{"compound": "a Si dangling bond (backed by two N and one O) near the interface of SiO2 on Si3N4", "system": "0.7 Å into the amorphous Si3N4 from interface 2, total charge +1, reaction: Si-H → bare Si + H on a nearby anion", "method": "HISS", "remark": "one path at one site in one model; not checked against measurements", "energy of the transition state relative to the neutral passivated site alone and a hole at the valence edge of amorphous Si3N4 [eV]": 1.46, "energy of the final state relative to the neutral passivated site alone and a hole at the valence edge of amorphous Si3N4 [eV]": -1.13}
{"compound": "a shorted capacitor of wurtzite Al0.67Sc0.33N (0001) between Ti-ended TiN(111) electrodes", "system": "8 cation planes thick, ordered alloy with zigzag chains of the rarer cation, rock-salt TiN strained to fit the film, abrupt single-domain model, with 1 N removed and 1 O added for each outermost cation at its top interface, polarized away from the top interface", "method": "r2SCAN+rVV10", "remark": "not checked against measurements; the electrode is strained by up to 5.6%", "out-of-plane zero-field polarization of the structure in the film's middle (counted from the layered hexagonal structure) [μC/cm²]": 110.6, "electric displacement field in the film's middle [μC/cm²]": 112.6, "out-of-plane strain in the film's middle (relative to the bulk at the same in-plane lattice) [%]": 0.4}
{"compound": "gallium phosphide", "system": "vacancy-Si pair (VGa–SiGa), charge -2, Cs symmetry, local vibrational mode: the highest of 4, mainly a stretch of P-Si", "method": "r²SCAN", "share of the mode's kinetic energy (on the defect's Si)": 0.59, "share of the mode's kinetic energy (on a P 2.23 Å from the defect's Si)": 0.29, "share of the mode's kinetic energy (on a P 2.30 Å from the defect's Si)": 0.06, "angle of the motion from a ⟨111⟩ direction (for the defect's Si) [degrees]": 16}
{"compound": "hexagonal lanthana", "space_group": "P-3m1, No. 164", "system": "H-Ge pair (H_i–Ge_La), charge +1, spin 1/2, about Cs symmetry, nucleus: La with 7 O at 2.33 to 2.75 Å and 1 H at 2.88 Å, 4.03 Å from the atom with the most spin, mean of 2 alike", "method": "r2SCAN on HSE06 geometries", "remark": "this charge is never the stable one", "net spin on the atom (in its Voronoi cell) [electrons]": 0.006}
{"compound": "gas-phase reaction SiHCl2CH3 + HCl → SiHCl3 + CH4", "method": "r2SCAN-D4//ωB97X-D3(BJ)", "remark": "the same calculation in ωB97M-V missed its lab check on activation energies", "activation enthalpy at 298 K (from separated reactants, singlet path) [kJ/mol]": 163.2}
{"compound": "zinc oxide", "system": "substitutional Pd on the Zn site (PdZn), charge 0, spin 1, about Cs symmetry, nucleus: Pd with 4 O at 2.12 to 2.14 Å, part of the defect and with the most spin", "method": "HSE", "net spin on the atom (in its Voronoi cell) [electrons]": 1.407, "net p spin on the atom (in its PAW sphere) [electrons]": 0.015, "net d spin on the atom (in its PAW sphere) [electrons]": 1.294, "net f spin on the atom (in its PAW sphere) [electrons]": 0.001}
{"compound": "reaction 2 Co(iPr-amd)2(g) + 1/2 Si2Cl6(g) → Co2Si(s) + 7/2 CH3CH(CH3)NC(CH3)NC(CH3)CH3(g) + CH3CHCH2(g) + 1/2 CH3CN(g) + 3 HCl(g) + 1/2 NH3(g)", "system": "iPr-amd: N,N'-diisopropylacetamidinate", "method": "optB88-vdW//rev-vdW-DF2", "remark": "this method missed its lab check, putting depositions too far uphill", "electronic reaction energy [eV]": 3.05, "reaction free energy with each gas at 1 bar (200 °C) [eV]": -2.53, "reaction free energy with each gas at 1 bar (300 °C) [eV]": -3.55, "reaction free energy with each gas at 1 bar (400 °C) [eV]": -4.57}
{"compound": "zirconium disilicide", "space_group": "Cmcm, No. 63", "system": "vacancy-mediated Mo diffusion, on Zr's site, paired with a Zr vacancy, axes c < a < b", "method": "r²SCAN", "remark": "not checked against measurements; an upper bound; activation energies built on it missed their lab check", "migration barrier (along [100]) [eV]": 4.64, "upper bound on the migration barrier (within the (010) plane) [eV]": 4.85, "upper bound on the migration barrier (in all three dimensions) [eV]": 5.79, "top of the highest hop in which the guest moves (above the lowest guest-vacancy pair) [eV]": 4.23}
{"compound": "ABC-type thermal ALD of Rh on Rh(211) (A = Rh(EtCp)(cod), B = O2, C = H2)", "system": "doses: 10 Pa for 2 s then 100 Pa for 10 s then 100 Pa for 10 s, with 5 s purges, cod: 1,5-cyclooctadiene", "method": "a mean-field microkinetic model on rev-vdW-DF2 (worse than guessing on published processes)", "remark": "this model missed its lab check; every site acts as a step edge in the model; the precursor already loosens a ligand as it lands; the model has no sink for the precursor's carbon, so any that stays limits growth; saturation is unsure, as dense layers rebuild the surface; self-limited growth", "net Rh growth per cycle (200 °C) [atoms/nm²]": 1.4, "net Rh growth per cycle (300 °C) [atoms/nm²]": 1.4, "net Rh growth per cycle (400 °C) [atoms/nm²]": 1.3}
{"compound": "Ga3AlP4", "space_group": "P-43m, No. 215", "system": "substitutional Ca on the Ga site (CaGa), ordered phase of the alloy", "method": "DD-RSH-CAM", "remark": "this method missed its lab check", "transition level above valence band (0/-1) [eV]": 0.38, "transition level below conduction band (0/-1) [eV]": 1.99}
{"compound": "the gas-phase oxidative addition RhCl(CO)2 + GeH4 → RhH(GeH3)Cl(CO)2", "method": "transition-state theory with Eckart tunneling on PW6B95-D3(BJ)//ωB97X-D3(BJ)", "remark": "the same calculation in ωB97M-V missed its lab check on rates; in ωB97M-V at 300 °C it's limited by collisions, so only an upper bound; overstated, as the saddle lies below the reactants; may be far slower at low pressure", "log10 of the rate constant in cm³ molecule⁻¹ s⁻¹ (100 °C, high-pressure limit)": -9.5, "log10 of the rate constant in cm³ molecule⁻¹ s⁻¹ (200 °C, high-pressure limit)": -9.5, "log10 of the rate constant in cm³ molecule⁻¹ s⁻¹ (300 °C, high-pressure limit)": -9.4, "log10 of the rate constant in cm³ molecule⁻¹ s⁻¹ (400 °C, high-pressure limit)": -9.5}
{"compound": "(01-12) facet of InF3", "system": "ligand transfer F* + Ga(NMe2)3 → NMe2* + GaF(NMe2)2, which hands NMe2 to a top In atom (originally bonded to 6 F), 1.17 nm² supercell", "method": "RPBE//r2SCAN+rVV10", "remark": "r2SCAN+rVV10 missed its lab check on barriers; a higher saddle may lie on the way; a lower path may exist; its electronic state is in doubt; the saddle may be that of another motion", "reverse barrier (from the adsorbed products) [eV]": 0.60}
{"compound": "ditantalum nitride", "space_group": "P-3m1, No. 164", "system": "freestanding 3.92-nm-thick (0001)-oriented thin film, 24 atomic planes, both surfaces ending in Ta 1.26 Å above the adjacent N plane as cut", "method": "PBEsol + non-self-consistent spin-orbit coupling on rescaled r2SCAN geometries", "density of states at the Fermi level [states/(eV atom)]": 0.361}
{"compound": "InAl3P4", "space_group": "P-43m", "system": "vanadium (V, which isn't a vacancy) on Al's site, an ordered alloy", "method": "r²SCAN", "unpaired electrons (charge +1)": 1, "unpaired electrons (charge 0)": 2, "unpaired electrons (charge -1)": 3, "local moment on the V atom (charge +1, in its PAW sphere) [μB]": 1.18, "local moment on the V atom (charge 0, in its PAW sphere) [μB]": 1.88, "local moment on the V atom (charge -1, in its PAW sphere) [μB]": 2.35}
{"compound": "Hf segregant at the coincidence interface between Mo(110) and β-Si3N4(0001)", "system": "areal solute density 1/1.05 nm⁻², commensurate 15:2 surface cells, θ = 19.5°, ε(Si3N4) = 3.6%, 1.5%", "method": "r²SCAN", "remark": "this method missed its lab check; an idealized interface, with no sites tried inside the Si3N4; the fracture surfaces are metastable; the parted face has a broken bond, near which the guest sits; includes a transfer of charge that parted faces wouldn't have", "Rice-Wang change in the work of separation per solute atom (negative if embrittling) (solute on the Si3N4 fracture surface) [eV]": -1.78, "change in the work of separation per area (solute on the Si3N4 fracture surface) [J/m²]": -0.27}
{"compound": "WPt2", "space_group": "Immm", "method": "r²SCAN", "remark": "not checked against measurements", "product ρλ of resistivity and mean free path (constant mean free path, along a) [×10⁻¹⁶ Ω m²]": 5.08, "product ρλ of resistivity and mean free path (constant mean free path, along b) [×10⁻¹⁶ Ω m²]": 11.1, "product ρλ of resistivity and mean free path (constant mean free path, along c) [×10⁻¹⁶ Ω m²]": 19.2, "product ρλ of resistivity and mean free path (constant mean free path, averaged over directions) [×10⁻¹⁶ Ω m²]": 8.86}